DFT results

We ran r2SCAN meta-GGA on orthorhombic K5ThF9 [Cmc2_1] and found that its max. longitudinal piezo coefficient e is 0.17 C m⁻², its maximum longitudinal piezoelectric strain coefficient is 4.3 pC/N, its largest shear piezoelectric strain coefficient is 7.7 pC/N, its magnitude of the hydrostatic piezoelectric coefficient d_h is 3.1 pC/N, its maximum longitudinal piezoelectric voltage coefficient g_33* is 56.8 mV m/N and its max. coupling kt² is 0.7 %.